## Lu3NiOs5 (R-3m)
PBE results
V/N: 17.2 Å³ per atom

## Cl<sub>6</sub>ReTl (C2/c, No. 15)
r²SCAN+rVV10 results
theoretical density: 5.10 g/cm3
formation energy ΔE<sub>cp</sub> relative to the most competing phases: -2 meV atom⁻¹
cohesive energy of the solid: 3.29 eV atom⁻¹
D(E<sub>F</sub>): 0.57 per eV per atom

## defect chalcopyrite Ga<sub>2</sub>S<sub>4</sub>Zn (I-4, No. 82)
r²SCAN+D4 results
net spin moment: 0.00 μB per atom

## S<sub>5</sub>SnTl<sub>2</sub>Y<sub>2</sub> (R3m, No. 160), gap: HSE06, wavelength: 589, thickness: 500
r²SCAN+rVV10 with independent particles and HSE06's gap, where absorption reaches 1 per μm results
remark: by direct transitions alone, 0.71 eV above the indirect gap
optical absorption edge taken at α = 1 μm⁻¹: 1.42 eV

## Cl<sub>6</sub>KMn<sub>4</sub>N (P3, No. 143)
r²SCAN+U results
theoretical minimum direct band gap: 2.88 eV

## SbBO3 (R3c)
r²SCAN+D4 results
exfoliation energy: 26.9 meV/Å²

## B<sub>7</sub>PRu<sub>8</sub> (Amm2, No. 38), compare: mixture
LDA against the same mixture results
LDA decomposition energy (compound minus competing-phase mixture): 31 meV atom⁻¹

## Na2O2 (P63/mmc)
r2SCAN results
shear elastic modulus: 32 GPa
elastic modulus (E): 80 GPa